Simulation summary

[r2SCAN meta-GGA] Au13Ga2 (P-1): states at the Fermi level per eV per atom of its element (Au 5d) = 0.090, states at the Fermi level per eV per atom of its element (Ga 4s) = 0.12, states at the Fermi level per eV per atom of its element (Ga 4p) = 0.46
[r2SCAN meta-GGA] CaSiZn11 (C2/m): states at the Fermi level per eV per atom of its element (Ca 3d) = 0.37, states at the Fermi level per eV per atom of its element (Zn 3d) = 0.006, states at the Fermi level per eV per atom of its element (Si 3p) = 0.25
[r2SCAN meta-GGA] AuHfRhZn (I-4m2): states at the Fermi level per eV per atom of its element (Hf 5d) = 0.16, states at the Fermi level per eV per atom of its element (Rh 4d) = 0.12, states at the Fermi level per eV per atom of its element (Au 5d) = 0.028, states at the Fermi level per eV per atom of its element (Zn 3d) = 0.002
[r2SCAN meta-GGA] Ru4Sc3W (R-3m): states at the Fermi level per eV per atom of its element (Sc 3d) = 0.14, states at the Fermi level per eV per atom of its element (W 5d) = 0.34, states at the Fermi level per eV per atom of its element (Ru 4d) = 0.19
[r2SCAN meta-GGA] Ir2Pt5Rh5 (C2/m): states at the Fermi level per eV per atom of its element (Rh 4d) = 1.70, states at the Fermi level per eV per atom of its element (Ir 5d) = 1.48, states at the Fermi level per eV per atom of its element (Pt 5d) = 1.08
[r2SCAN meta-GGA] ordered Pd2Sb0.5As0.5 (Cmc21): states at the Fermi level per eV per atom of its element (Pd 4d) = 0.18, states at the Fermi level per eV per atom of its element (Sb 5s) = 0.057, states at the Fermi level per eV per atom of its element (Sb 5p) = 0.29, states at the Fermi level per eV per atom of its element (As 4s) = 0.060, states at the Fermi level per eV per atom of its element (As 4p) = 0.31
[r2SCAN meta-GGA] S7Tm5 (C2/m): states at the Fermi level per eV per atom of its element (Tm 5d) = 0.22, states at the Fermi level per eV per atom of its element (S 3p) = 0.020
[r2SCAN meta-GGA] Ir5MnRu2 (I4/mmm): states at the Fermi level per eV per atom of its element (Mn 3d) = 0.45, states at the Fermi level per eV per atom of its element (Ru 4d) = 0.94, states at the Fermi level per eV per atom of its element (Ir 5d) = 0.70
[r2SCAN meta-GGA] Ba2Ir3O10 (C2/m): states at the Fermi level per eV per atom of its element (Ba 5d) = 0.027, states at the Fermi level per eV per atom of its element (Ir 5d) = 0.41, states at the Fermi level per eV per atom of its element (O 2p) = 0.12
[r2SCAN meta-GGA] S5SbY7 (Cmcm): states at the Fermi level per eV per atom of its element (Y 4d) = 0.89, states at the Fermi level per eV per atom of its element (Sb 5s) = 0.011, states at the Fermi level per eV per atom of its element (Sb 5p) = 0.080, states at the Fermi level per eV per atom of its element (S 3p) = 0.075
[r2SCAN meta-GGA] FeHf5Sb2 (I4/mcm): states at the Fermi level per eV per atom of its element (Hf 5d) = 0.87, states at the Fermi level per eV per atom of its element (Fe 3d) = 0.79, states at the Fermi level per eV per atom of its element (Sb 5s) = 0.013, states at the Fermi level per eV per atom of its element (Sb 5p) = 0.089
[r2SCAN meta-GGA] MgNb3S6 (P6322): states at the Fermi level per eV per atom of its element (Nb 4d) = 0.89, states at the Fermi level per eV per atom of its element (S 3p) = 0.099
[r2SCAN meta-GGA] Ag4Ga5Zn (C2/m): states at the Fermi level per eV per atom of its element (Ag 4d) = 0.054, states at the Fermi level per eV per atom of its element (Zn 3d) = 0.010, states at the Fermi level per eV per atom of its element (Ga 4s) = 0.085, states at the Fermi level per eV per atom of its element (Ga 4p) = 0.33
[r2SCAN meta-GGA] cementite-type tricobalt carbide: states at the Fermi level per eV per atom of its element (Co 3d) = 0.98, states at the Fermi level per eV per atom of its element (C 2p) = 0.18
[r2SCAN meta-GGA] GaLa2Pt4Sb3 (P-4m2): states at the Fermi level per eV per atom of its element (Sb 5p) = 0.26
[r2SCAN meta-GGA] PtRhSr2Zn (Imm2): states at the Fermi level per eV per atom of its element (Sr 4d) = 0.27, states at the Fermi level per eV per atom of its element (Rh 4d) = 0.39, states at the Fermi level per eV per atom of its element (Pt 5d) = 0.14, states at the Fermi level per eV per atom of its element (Zn 3d) = 0.010